Simulation summary

With r2SCAN, we obtain for Sr3NF3 (space group Pm-3m, No. 221) (remark: without LO-TO splitting) a highest phonon wavenumber at q = 0 (without LO–TO splitting) of 297 1/cm. With HSE06, we obtain for BeZnSeTe (space group P3m1, No. 156) (external pressure of 1 GPa) a calculated minimum direct band gap of 2.352 eV. Calculations on NbZn2Ga (space group P4/mmm, No. 123) with r2SCAN yield an intrinsic resistivity at 300 K of 7.1 uOhm cm. Calculations on Ge2Ga2Se5 (space group R3m, No. 160) with TASK yield a calculated band-gap energy of 0.00 eV.